Relaxed structures from a DFT study of the ligand transfer F* + Al(CH3)3 → CH3* + AlF(CH3)2, which hands CH3 to a top Zr atom (originally bonded to 6 F; already with 2 CH3 in place of as many F) on β-ZrF4(100)

They can include metastable forms and reference structures, such as a clean host or a free molecule. Learned potentials proposed many of the starting structures, and made any amorphous part.

A slab (AlC5F126H15Zr32), relaxed in r2SCAN+rVV10 with the first 54 atoms held:
179
Lattice="12.5928 0 0 3.1541 12.1914 0 0 0 30" pbc="T T F"
F 8.293 0.229 6.013
F 3.203 1.425 6
F 3.574 6.325 6.014
F 11.076 7.521 6
F 10.513 4.226 6.604
F 6.764 6.041 6.618
F 5.794 10.322 6.604
F 14.638 12.137 6.618
F 1.495 4.386 6.896
F 9.369 10.482 6.896
F 5.878 0.895 7.079
F 13.751 6.991 7.079
F 4.005 3.724 7.285
F 11.879 9.819 7.285
Zr 4.113 1.719 7.613
Zr 2.83 5.574 7.57
Zr 11.987 7.815 7.613
Zr 10.704 11.67 7.57
F 10.845 2.102 8.087
F 6.126 8.197 8.088
F 8.74 5.354 8.188
F 4.021 11.45 8.188
F 11.486 5.972 8.32
F 6.767 12.068 8.32
F 4.787 5.819 8.4
F 12.66 11.915 8.4
Zr 11.532 0.152 8.48
Zr 10.416 4.125 8.471
Zr 6.812 6.248 8.48
Zr 5.697 10.221 8.471
F 7.436 0.999 9.049
F 2.662 2.151 9
F 2.717 7.094 9.049
F 10.536 8.247 9.001
F 0.376 1.393 9.327
F 5.309 2.244 9.284
F 8.855 3.015 9.265
F 12.305 3.808 9.312
F 6.688 4.335 9.289
F 8.249 7.488 9.327
F 13.182 8.34 9.285
F 4.135 9.111 9.265
F 7.586 9.904 9.312
F 14.561 10.431 9.289
F 2.225 4.56 9.396
F 10.1 10.656 9.396
F 10.72 0.757 10.428
Zr 7.088 2.545 10.386
Zr 1.327 2.974 10.4
F 10.132 5.055 10.414
F 6.001 6.853 10.428
Zr 2.369 8.641 10.386
Zr 9.201 9.069 10.4
F 5.413 11.15 10.414
F 1.833 1.192 11.447
F 9.704 7.286 11.446
F 6.2 0.961 11.457
F 8.634 1.641 11.492
F 3.106 3.34 11.471
F 5.616 3.474 11.543
F 8.021 4.057 11.474
F 14.101 7.053 11.461
F 3.924 7.743 11.492
F 10.966 9.436 11.486
F 13.494 9.583 11.539
F 3.304 10.154 11.467
F 8.673 10.741 11.547
F 12.282 2.455 11.556
F 13.401 4.634 11.561
F 7.561 8.552 11.552
Zr 9.384 5.391 12.342
Zr 4.663 11.485 12.344
F 12.21 0.098 12.385
Zr 10.607 1.466 12.367
F 10.287 3.484 12.359
F 7.493 6.195 12.393
Zr 5.885 7.563 12.37
F 5.572 9.585 12.368
F 5.093 5.689 12.763
F 11.39 5.682 12.761
F 6.674 11.783 12.78
F 12.967 11.785 12.755
F 2.702 5.188 13.119
F 12.494 7.886 13.133
F 10.568 11.273 13.121
F 4.614 1.788 13.201
Zr 4.297 3.812 13.155
Zr 13.401 5.988 13.176
Zr 12.179 9.91 13.161
Zr 8.685 12.079 13.169
F 1.507 0.642 13.957
F 6.893 1.241 14.004
F 9.296 1.803 13.987
F 2.614 2.838 13.963
F 6.27 3.663 14.016
F 9.386 6.754 13.956
F 4.567 7.896 13.987
F 7.085 8.037 14.049
F 10.541 8.918 14.023
F 14.122 9.721 14.045
F 3.948 10.416 14.042
F 11.81 1.926 14.057
F 13.086 4.106 14.096
F 8.702 4.329 14.061
F 2.166 7.311 14.065
F 8.378 10.165 14.05
F 4.831 0.176 15.149
Zr 0.984 2.295 15.133
Zr 7.813 2.747 15.122
F 4.167 4.517 15.102
F 12.631 6.335 15.1
Zr 8.861 8.397 15.13
Zr 3.1 8.839 15.149
F 12.06 10.684 15.081
F 2.696 1.443 16.145
F 7.933 6.808 16.099
F 0.204 0.761 16.193
F 8.161 0.949 16.211
F 5.99 2.275 16.162
F 10.44 7.537 16.241
F 4.881 9.189 16.217
F 9.795 10 16.195
F 9.57 3.027 16.255
F 1.946 3.818 16.267
F 3.541 7.037 16.254
F 13.966 8.334 16.27
F 12.201 3.153 16.499
F 7.456 4.274 16.464
F 7.519 9.239 16.526
F 2.737 10.405 16.453
Zr 4.524 1.154 17.026
Zr 12.369 7.241 17.039
Zr 11.24 11.221 17.034
Zr 3.375 5.117 17.051
F 5.403 5.491 17.162
F 13.223 11.696 17.201
F 11.348 5.399 17.252
F 14.051 6.001 17.296
F 11.957 9.259 17.319
F 6.606 11.53 17.308
F 9.321 12.14 17.38
F 4.072 3.139 17.488
Zr 10.769 3.545 17.911
Zr 6.066 9.643 17.914
Zr 7.361 5.833 17.952
Zr 15.209 11.826 18.065
F 6.091 7.65 18.18
F 10.932 1.554 18.253
F 9.079 4.572 18.38
H 1.088 1.984 18.518
H 7.038 2.628 18.47
F 4.278 10.425 18.467
F 8.602 7.154 18.57
F 3.398 5.329 18.912
F 12.356 7.214 18.914
F 11.204 11.154 18.91
C 0.922 1.031 19.031
F 4.482 1.074 18.995
H 1.898 0.583 19.236
H 7.992 1.321 19.211
C 7.296 2.139 19.418
F 11.622 3.841 19.558
F 6.654 5.234 19.586
F 6.895 9.911 19.574
H 13.964 9.882 19.608
C 14.306 10.902 19.83
H 0.483 1.283 20.006
H 7.827 2.891 20.012
H 13.432 11.451 20.195
Al 5.717 1.538 20.5
H 4.454 3.794 20.623
H 15.038 10.836 20.644
H 9.312 11.186 20.663
C 4.65 2.965 21.306
C 9.023 11.979 21.358
H 3.683 2.601 21.668
H 8.086 11.67 21.832
H 9.784 11.987 22.147
H 5.164 3.397 22.171

A slab (AlC5F126H15Zr32), relaxed in r2SCAN+rVV10 with the first 54 atoms held:
179
Lattice="12.5928 0 0 3.1541 12.1914 0 0 0 30" pbc="T T F"
F 8.293 0.229 6.013
F 3.203 1.425 6
F 3.574 6.325 6.014
F 11.076 7.521 6
F 10.513 4.226 6.604
F 6.764 6.041 6.618
F 5.794 10.322 6.604
F 14.638 12.137 6.617
F 1.495 4.386 6.896
F 9.369 10.482 6.896
F 5.878 0.895 7.079
F 13.751 6.991 7.079
F 4.005 3.724 7.285
F 11.879 9.819 7.285
Zr 4.113 1.719 7.613
Zr 2.83 5.574 7.57
Zr 11.987 7.815 7.613
Zr 10.704 11.67 7.57
F 10.845 2.102 8.087
F 6.126 8.197 8.088
F 8.74 5.354 8.188
F 4.021 11.45 8.188
F 11.486 5.972 8.32
F 6.767 12.068 8.32
F 4.787 5.819 8.4
F 12.66 11.915 8.4
Zr 11.532 0.152 8.48
Zr 10.416 4.125 8.471
Zr 6.812 6.248 8.48
Zr 5.697 10.221 8.471
F 7.436 0.999 9.049
F 2.662 2.151 9
F 2.717 7.094 9.049
F 10.536 8.247 9.001
F 0.376 1.393 9.327
F 5.309 2.244 9.284
F 8.855 3.015 9.265
F 12.305 3.808 9.312
F 6.688 4.335 9.289
F 8.249 7.488 9.327
F 13.182 8.34 9.285
F 4.135 9.111 9.265
F 7.586 9.904 9.312
F 14.561 10.431 9.289
F 2.225 4.56 9.396
F 10.1 10.656 9.396
F 10.72 0.757 10.428
Zr 7.088 2.545 10.386
Zr 1.327 2.974 10.4
F 10.132 5.055 10.414
F 6.001 6.853 10.428
Zr 2.369 8.641 10.386
Zr 9.201 9.069 10.4
F 5.413 11.15 10.414
F 1.831 1.191 11.446
F 9.707 7.289 11.443
F 6.21 0.969 11.464
F 8.64 1.638 11.49
F 3.103 3.342 11.476
F 5.615 3.486 11.539
F 8.025 4.047 11.474
F 14.091 7.056 11.462
F 3.918 7.74 11.499
F 7.56 8.554 11.549
F 10.972 9.437 11.483
F 13.494 9.577 11.545
F 3.304 10.149 11.476
F 8.676 10.745 11.539
F 12.283 2.455 11.557
F 13.403 4.637 11.558
Zr 9.384 5.392 12.341
Zr 4.665 11.483 12.346
F 12.213 0.094 12.388
Zr 10.609 1.465 12.366
F 10.292 3.484 12.368
F 7.493 6.189 12.366
Zr 5.885 7.563 12.368
F 5.571 9.584 12.365
F 5.096 5.694 12.776
F 11.394 5.686 12.76
F 6.671 11.786 12.766
F 12.972 11.782 12.761
F 2.701 5.192 13.127
F 10.571 11.28 13.113
F 4.62 1.791 13.188
Zr 4.301 3.815 13.156
Zr 13.401 5.991 13.178
F 12.488 7.888 13.161
Zr 12.174 9.911 13.164
Zr 8.68 12.075 13.171
F 9.384 6.749 13.947
F 1.513 0.647 13.955
F 6.895 1.221 14.031
F 9.294 1.788 13.982
F 2.631 2.837 13.972
F 6.265 3.641 14.022
F 8.682 4.323 14.047
F 4.577 7.914 14.011
F 7.086 8.006 14.029
F 10.52 8.933 14.004
F 14.127 9.735 14.047
F 8.368 10.162 14.025
F 11.809 1.919 14.059
F 13.085 4.092 14.072
F 2.164 7.334 14.052
F 3.982 10.413 14.072
F 4.82 0.175 15.128
Zr 0.992 2.304 15.122
Zr 7.818 2.729 15.113
F 4.18 4.538 15.096
F 12.657 6.31 15.118
Zr 8.845 8.403 15.123
F 12.039 10.666 15.099
Zr 3.095 8.845 15.157
F 7.972 6.792 16.101
F 12.787 0.764 16.183
F 8.212 0.957 16.247
F 2.659 1.459 16.176
F 6.041 2.268 16.215
F 9.592 3.069 16.202
F 1.937 3.86 16.233
F 3.483 7.026 16.231
F 10.472 7.562 16.196
F 9.766 9.989 16.218
F 13.927 8.352 16.272
F 7.449 4.273 16.448
F 4.851 9.087 16.381
F 7.429 9.229 16.392
F 2.724 10.413 16.421
F 12.215 3.159 16.495
Zr 4.51 1.16 17.044
Zr 3.375 5.126 17.047
Zr 12.354 7.244 17.048
Zr 11.217 11.217 17.049
F 11.265 5.419 17.242
F 5.4 5.557 17.164
F 13.218 11.65 17.215
F 14.028 6.006 17.338
F 6.617 11.514 17.299
F 4.078 3.186 17.438
F 11.917 9.265 17.406
F 9.338 12.152 17.361
Zr 10.772 3.55 17.893
Zr 7.408 5.773 17.924
Zr 6.094 9.651 17.957
Zr 15.193 11.885 18.024
F 10.829 1.559 18.231
F 6.365 7.639 18.188
F 4.367 10.711 18.278
F 8.967 4.263 18.45
F 8.867 6.86 18.522
H 0.958 2.116 18.559
F 4.434 1.117 18.927
F 3.403 5.333 18.916
F 12.303 7.189 18.926
F 7.957 9.879 18.878
F 11.204 11.318 18.934
C 0.794 1.161 19.071
H 1.78 0.746 19.298
F 11.62 3.864 19.544
H 14.166 9.762 19.531
F 6.66 5.179 19.555
H 4.741 8.716 19.785
C 14.421 10.801 19.781
H 12.911 1.411 20.029
H 13.497 11.266 20.145
C 5.514 9.346 20.257
H 4.999 10.226 20.643
H 15.136 10.776 20.61
Al 7.634 9.659 20.651
H 9.496 7.942 20.961
H 7.949 7.122 21.053
H 5.758 8.698 21.114
H 7.07 12.149 21.066
C 8.469 8.044 21.322
C 7.665 11.374 21.552
H 8.688 11.757 21.617
H 8.517 8.079 22.415
H 7.302 11.272 22.579

A slab (C3F125H9Zr32), relaxed in r2SCAN+rVV10 with the first 54 atoms held:
169
Lattice="12.5928 0 0 3.1541 12.1914 0 0 0 30" pbc="T T F"
F 8.293 0.229 6.014
F 3.203 1.425 6
F 3.574 6.325 6.014
F 11.076 7.521 6
F 10.513 4.226 6.604
F 6.764 6.041 6.618
F 5.794 10.322 6.604
F 14.638 12.137 6.618
F 1.495 4.386 6.896
F 9.369 10.482 6.896
F 5.878 0.895 7.079
F 13.751 6.991 7.079
F 4.005 3.724 7.285
F 11.879 9.819 7.285
Zr 4.113 1.719 7.613
Zr 2.83 5.574 7.57
Zr 11.987 7.815 7.613
Zr 10.704 11.67 7.57
F 10.845 2.102 8.087
F 6.126 8.197 8.088
F 8.74 5.354 8.188
F 4.021 11.45 8.188
F 11.486 5.972 8.32
F 6.767 12.068 8.32
F 4.787 5.819 8.4
F 12.66 11.915 8.4
Zr 11.532 0.152 8.48
Zr 10.416 4.125 8.471
Zr 6.812 6.248 8.48
Zr 5.697 10.221 8.471
F 7.436 0.999 9.049
F 2.662 2.151 9
F 2.717 7.094 9.049
F 10.536 8.247 9.001
F 0.376 1.393 9.327
F 5.309 2.244 9.284
F 8.855 3.015 9.265
F 12.305 3.808 9.312
F 6.688 4.335 9.289
F 8.249 7.488 9.327
F 13.182 8.34 9.285
F 4.135 9.111 9.265
F 7.586 9.904 9.312
F 14.561 10.431 9.289
F 2.225 4.56 9.396
F 10.1 10.656 9.396
F 10.72 0.757 10.428
Zr 7.088 2.545 10.386
Zr 1.327 2.974 10.4
F 10.132 5.055 10.414
F 6.001 6.853 10.428
Zr 2.369 8.641 10.386
Zr 9.201 9.069 10.4
F 5.413 11.15 10.414
F 9.728 7.303 11.436
F 6.197 0.96 11.464
F 1.827 1.189 11.451
F 8.638 1.637 11.49
F 3.114 3.322 11.475
F 8.024 4.053 11.464
F 14.117 7.067 11.475
F 3.931 7.742 11.472
F 10.969 9.464 11.483
F 13.477 9.601 11.513
F 3.303 10.15 11.469
F 8.705 10.749 11.546
F 12.28 2.459 11.552
F 5.629 3.459 11.577
F 13.403 4.632 11.565
F 7.559 8.565 11.56
Zr 9.386 5.4 12.331
F 7.506 6.208 12.344
F 12.211 0.098 12.382
Zr 10.62 1.469 12.368
F 10.287 3.486 12.362
Zr 5.868 7.567 12.372
F 5.574 9.595 12.395
Zr 4.665 11.484 12.355
F 5.121 5.684 12.769
F 11.392 5.665 12.764
F 6.685 11.789 12.794
F 12.962 11.781 12.779
F 2.714 5.215 13.066
F 12.472 7.871 13.078
Zr 12.181 9.886 13.125
Zr 4.291 3.822 13.165
Zr 13.401 5.988 13.195
F 10.581 11.262 13.215
Zr 8.695 12.075 13.178
F 4.618 1.778 13.261
F 6.947 1.287 13.942
F 9.389 6.773 13.931
F 1.526 0.646 13.967
F 9.337 1.814 13.977
F 2.631 2.861 13.979
F 8.64 4.34 14.018
F 4.497 7.917 13.961
F 14.089 9.697 14.015
F 8.346 10.105 13.978
F 3.894 10.442 14.036
F 11.854 1.926 14.061
F 6.205 3.646 14.114
F 13.126 4.128 14.127
F 2.112 7.294 14.149
F 7.035 7.954 14.066
F 10.586 8.939 14.074
Zr 7.831 2.743 15.099
F 4.128 4.639 15.072
F 12.549 6.36 15.099
Zr 8.803 8.389 15.132
F 5.072 0.111 15.196
Zr 1.026 2.293 15.16
Zr 3.077 8.88 15.202
F 12.145 10.678 15.156
F 8.372 0.854 16.127
F 2.765 1.42 16.147
F 8.036 6.739 16.121
F 9.745 10.092 16.127
F 9.591 3.109 16.152
F 4.85 9.25 16.163
F 0.265 0.789 16.261
F 6.234 2.095 16.324
F 1.969 3.803 16.302
F 3.469 7.101 16.293
F 10.442 7.64 16.254
F 13.809 8.418 16.288
F 7.4 4.272 16.431
F 12.21 3.177 16.469
F 7.465 9.156 16.457
F 15.181 10.457 16.458
Zr 11.266 11.18 16.897
Zr 4.568 1.106 17.101
Zr 3.394 5.138 17.054
Zr 12.326 7.236 17.055
F 11.241 5.423 17.207
F 5.379 5.639 17.241
F 4.2 3.178 17.294
F 14.011 6.013 17.257
F 6.857 11.495 17.306
F 11.762 9.313 17.568
F 9.669 12.084 17.702
F 12.996 11.534 17.827
Zr 10.765 3.563 17.876
Zr 7.459 5.716 17.974
Zr 5.957 9.536 18.024
F 10.819 1.554 18.097
F 4.479 11.03 18.128
Zr 15.231 11.949 18.15
F 6.722 7.601 18.314
F 8.907 4.02 18.447
H 3.249 8.656 18.511
H 1.093 2.106 18.554
F 9.089 6.542 18.565
F 3.27 5.081 18.922
F 12.339 7.171 18.93
F 4.581 1.203 18.971
C 4.218 8.489 18.993
H 4.365 7.416 19.123
C 0.732 1.292 19.196
F 11.58 3.887 19.536
F 6.671 5.023 19.542
H 1.612 0.81 19.63
F 6.873 10.048 19.597
H 12.765 1.756 20.013
H 4.14 8.92 19.999
H 14.241 10.059 19.96
C 14.701 11.048 20.081
H 13.951 11.7 20.55
H 2.945 10.952 20.776

A slab (AlC5F126H15Zr32), relaxed in r2SCAN+rVV10 with the first 54 atoms held:
179
Lattice="12.5928 0 0 3.1541 12.1914 0 0 0 30" pbc="T T F"
F 8.293 0.229 6.013
F 3.203 1.425 6
F 3.574 6.325 6.014
F 11.076 7.521 6
F 10.513 4.226 6.604
F 6.764 6.041 6.618
F 5.794 10.322 6.604
F 14.638 12.137 6.618
F 1.495 4.386 6.896
F 9.369 10.482 6.896
F 5.878 0.895 7.079
F 13.751 6.991 7.079
F 4.005 3.724 7.285
F 11.879 9.819 7.285
Zr 4.113 1.719 7.613
Zr 2.83 5.574 7.57
Zr 11.987 7.815 7.613
Zr 10.704 11.67 7.57
F 10.845 2.102 8.087
F 6.126 8.197 8.088
F 8.74 5.354 8.188
F 4.021 11.45 8.188
F 11.486 5.972 8.32
F 6.767 12.068 8.32
F 4.787 5.819 8.4
F 12.66 11.915 8.4
Zr 11.532 0.152 8.48
Zr 10.416 4.125 8.471
Zr 6.812 6.248 8.48
Zr 5.697 10.221 8.471
F 7.436 0.999 9.049
F 2.662 2.151 9
F 2.717 7.094 9.049
F 10.536 8.247 9.001
F 0.376 1.393 9.327
F 5.309 2.244 9.284
F 8.855 3.015 9.265
F 12.305 3.808 9.312
F 6.688 4.335 9.289
F 8.249 7.488 9.327
F 13.182 8.34 9.285
F 4.135 9.111 9.265
F 7.586 9.904 9.312
F 14.561 10.431 9.289
F 2.225 4.56 9.396
F 10.1 10.656 9.396
F 10.72 0.757 10.428
Zr 7.088 2.545 10.386
Zr 1.327 2.974 10.4
F 10.132 5.055 10.414
F 6.001 6.853 10.428
Zr 2.369 8.641 10.386
Zr 9.201 9.069 10.4
F 5.413 11.15 10.414
F 14.108 7.044 11.438
F 9.71 7.287 11.429
F 6.198 0.98 11.481
F 1.837 1.192 11.451
F 8.637 1.631 11.489
F 3.116 3.351 11.454
F 5.612 3.477 11.541
F 8.024 4.043 11.476
F 3.924 7.744 11.5
F 10.961 9.429 11.505
F 3.309 10.15 11.468
F 8.671 10.757 11.523
F 12.284 2.457 11.56
F 13.417 4.631 11.567
F 7.558 8.558 11.552
F 13.503 9.588 11.558
Zr 9.388 5.393 12.335
Zr 4.664 11.482 12.347
F 12.211 0.095 12.374
Zr 10.607 1.465 12.363
F 10.286 3.479 12.361
F 7.501 6.191 12.359
Zr 5.882 7.563 12.376
F 5.575 9.592 12.387
F 5.103 5.69 12.79
F 11.398 5.669 12.75
F 6.675 11.788 12.791
F 12.972 11.785 12.767
Zr 4.294 3.807 13.149
F 2.71 5.216 13.144
F 12.467 7.879 13.068
F 10.574 11.262 13.101
Zr 13.405 6.007 13.166
Zr 12.178 9.913 13.169
Zr 8.688 12.063 13.178
F 4.623 1.787 13.261
F 2.562 2.841 13.876
F 9.422 6.785 13.916
F 1.491 0.618 13.964
F 6.924 1.204 14.033
F 9.302 1.797 13.985
F 6.288 3.644 13.998
F 2.145 7.389 14.027
F 4.575 7.927 14.013
F 7.082 7.975 14.036
F 8.412 10.098 13.973
F 11.813 1.911 14.062
F 13.071 4.138 14.101
F 8.693 4.347 14.051
F 14.024 9.734 14.137
F 3.914 10.402 14.054
F 10.639 8.949 14.154
Zr 0.992 2.309 15.108
Zr 7.815 2.743 15.107
F 4.17 4.442 15.095
F 12.631 6.386 15.093
Zr 8.841 8.374 15.139
F 12.008 10.863 15.134
F 4.918 0.094 15.154
Zr 3.105 8.852 15.197
F 2.735 1.474 16.058
F 8.001 6.719 16.069
F 6.03 2.252 16.18
F 9.595 3.094 16.181
F 1.944 3.818 16.237
F 3.484 6.953 16.158
F 9.717 10.051 16.206
F 0.275 0.808 16.263
F 8.247 0.973 16.294
F 10.425 7.56 16.277
F 14.011 8.319 16.353
F 4.776 9.084 16.422
F 7.458 9.147 16.397
F 15.224 10.485 16.407
F 12.201 3.195 16.457
F 7.43 4.244 16.465
Zr 4.502 1.155 17.037
Zr 3.368 5.104 17.049
Zr 12.368 7.251 17.035
Zr 11.174 11.215 16.997
F 5.38 5.522 17.128
F 11.945 9.285 17.224
F 6.646 11.524 17.237
F 11.293 5.447 17.276
F 14.003 5.963 17.315
F 6.253 0.047 17.457
F 4.076 3.17 17.46
F 13.038 11.587 17.655
Zr 10.773 3.569 17.87
Zr 7.361 5.786 17.924
Zr 6.117 9.673 18.017
F 10.844 1.566 18.145
F 6.305 7.611 18.137
Zr 15.193 11.891 18.089
F 4.372 10.761 18.238
F 8.989 4.305 18.425
H 1.034 2.042 18.592
F 8.782 6.895 18.567
F 8.08 9.992 18.813
F 4.336 1.096 18.913
F 3.39 5.348 18.911
F 12.367 7.299 18.914
F 10.69 10.704 18.937
C 0.753 1.157 19.178
H 1.678 0.696 19.533
F 11.603 3.828 19.54
F 6.632 5.063 19.509
H 14.233 9.821 19.686
C 14.59 10.834 19.924
H 12.803 1.526 20.055
Al 9.323 10.243 20.106
C 5.736 9.404 20.169
H 10.347 7.876 20.253
H 4.746 8.946 20.287
H 13.75 11.361 20.394
H 6.132 0.579 20.66
H 6.471 8.77 20.669
H 5.71 10.385 20.66
H 2.799 10.746 20.661
C 9.824 8.562 20.918
C 8.939 11.846 21.128
H 8.954 8.024 21.306
H 7.871 11.984 21.315
H 10.481 8.75 21.774
H 9.424 11.774 22.107

A slab (AlC5F126H15Zr32), relaxed in r2SCAN+rVV10 with the first 54 atoms held:
179
Lattice="12.5928 0 0 3.1541 12.1914 0 0 0 30" pbc="T T F"
F 8.293 0.229 6.013
F 3.203 1.425 6
F 3.574 6.325 6.014
F 11.076 7.521 6
F 10.513 4.226 6.604
F 6.764 6.041 6.618
F 5.794 10.322 6.604
F 14.638 12.137 6.617
F 1.495 4.386 6.896
F 9.369 10.482 6.896
F 5.878 0.895 7.079
F 13.751 6.991 7.079
F 4.005 3.724 7.285
F 11.879 9.819 7.285
Zr 4.113 1.719 7.613
Zr 2.83 5.574 7.57
Zr 11.987 7.815 7.613
Zr 10.704 11.67 7.57
F 10.845 2.102 8.087
F 6.126 8.197 8.088
F 8.74 5.354 8.188
F 4.021 11.45 8.188
F 11.486 5.972 8.32
F 6.767 12.068 8.32
F 4.787 5.819 8.4
F 12.66 11.915 8.4
Zr 11.532 0.152 8.48
Zr 10.416 4.125 8.471
Zr 6.812 6.248 8.48
Zr 5.697 10.221 8.471
F 7.436 0.999 9.049
F 2.662 2.151 9
F 2.717 7.094 9.049
F 10.536 8.247 9.001
F 0.376 1.393 9.327
F 5.309 2.244 9.284
F 8.855 3.015 9.265
F 12.305 3.808 9.312
F 6.688 4.335 9.289
F 8.249 7.488 9.327
F 13.182 8.34 9.285
F 4.135 9.111 9.265
F 7.586 9.904 9.312
F 14.561 10.431 9.289
F 2.225 4.56 9.396
F 10.1 10.656 9.396
F 10.72 0.757 10.428
Zr 7.088 2.545 10.386
Zr 1.327 2.974 10.4
F 10.132 5.055 10.414
F 6.001 6.853 10.428
Zr 2.369 8.641 10.386
Zr 9.201 9.069 10.4
F 5.413 11.15 10.414
F 6.162 0.96 11.438
F 3.131 3.331 11.44
F 9.736 7.309 11.447
F 1.834 1.188 11.461
F 8.631 1.619 11.487
F 8.032 4.034 11.471
F 14.13 7.062 11.459
F 3.935 7.74 11.489
F 10.96 9.486 11.497
F 13.481 9.625 11.504
F 3.312 10.137 11.473
F 8.704 10.762 11.527
F 12.285 2.45 11.556
F 5.627 3.45 11.588
F 13.406 4.621 11.579
F 7.566 8.562 11.565
F 10.3 3.485 12.345
Zr 9.394 5.397 12.326
F 7.515 6.193 12.311
F 12.208 0.084 12.363
Zr 10.616 1.468 12.363
Zr 5.872 7.555 12.376
F 5.584 9.584 12.399
Zr 4.665 11.475 12.36
F 5.118 5.682 12.797
F 11.392 5.674 12.757
F 6.684 11.78 12.813
F 12.966 11.79 12.804
F 12.482 7.881 13.016
F 2.723 5.238 13.053
Zr 12.198 9.895 13.131
Zr 4.257 3.814 13.161
Zr 13.401 6.002 13.193
F 10.585 11.277 13.249
Zr 8.699 12.086 13.158
F 4.566 1.779 13.296
F 6.924 1.368 13.83
F 2.504 2.889 13.864
F 8.377 10.08 13.91
F 1.491 0.606 13.983
F 9.346 1.847 13.977
F 8.662 4.337 14.013
F 9.391 6.746 13.958
F 4.539 7.912 14.004
F 14.089 9.67 14.018
F 3.911 10.404 14.043
F 11.858 1.883 14.057
F 6.165 3.696 14.096
F 7.069 7.874 14.064
F 10.619 8.92 14.078
F 13.101 4.198 14.178
F 2.136 7.291 14.156
Zr 7.789 2.766 15.066
F 4.033 4.52 15.125
F 12.552 6.474 15.067
Zr 8.835 8.411 15.091
F 5.173 0.088 15.189
Zr 0.999 2.28 15.157
Zr 3.093 8.86 15.222
F 12.153 10.643 15.176
F 2.925 1.516 15.919
F 8.217 0.798 15.975
F 9.73 10.08 16.119
F 7.421 9.206 16.241
F 6.176 2.191 16.305
F 9.432 2.976 16.29
F 12.056 3.13 16.33
F 7.378 4.352 16.316
F 8.147 6.801 16.292
F 3.515 7.001 16.318
F 10.448 7.652 16.292
F 4.769 9.204 16.316
F 0.509 0.82 16.435
F 1.857 3.728 16.405
F 13.894 8.403 16.352
F 15.171 10.498 16.378
Zr 11.222 11.201 16.886
Zr 4.567 1.123 17.07
Zr 3.284 5.073 17.094
F 11.46 5.393 17.134
Zr 12.333 7.259 17.053
F 6.694 11.577 17.148
F 14.005 6.015 17.267
F 5.311 5.364 17.38
F 4.079 3.125 17.451
F 11.8 9.353 17.544
F 9.6 12.131 17.654
F 6.201 7.586 17.788
F 12.904 11.694 17.809
Zr 10.719 3.584 17.868
Zr 7.267 5.819 17.881
F 11.091 1.548 18.003
F 9.227 5.042 18.02
Zr 6.11 9.676 17.997
F 4.457 10.959 18.16
Zr 15.182 11.87 18.186
F 7.85 9.879 18.766
F 4.414 1.063 18.943
F 12.266 7.195 18.931
F 3.222 5.193 18.968
F 9.204 2.766 19.088
F 6.946 4.111 19.069
H 14.07 9.467 19.149
H 1.084 1.571 19.372
F 11.822 3.867 19.368
F 7.823 6.624 19.498
C 14.484 10.358 19.636
C 0.448 0.788 19.807
H 6.855 0.87 19.926
H 4.377 8.524 19.864
C 5.343 9.034 19.967
H 13.674 10.793 20.237
Al 7.931 3.199 20.301
H 2.68 10.039 20.32
H 1.082 0.149 20.424
H 6.047 8.35 20.447
H 12.313 1.293 20.452
H 5.196 9.901 20.62
C 7.032 1.547 20.764
H 9.419 5.152 21.07
H 6.055 1.72 21.222
H 7.629 0.999 21.502
C 8.727 4.451 21.544
H 7.975 5.058 22.054
H 9.286 3.921 22.321
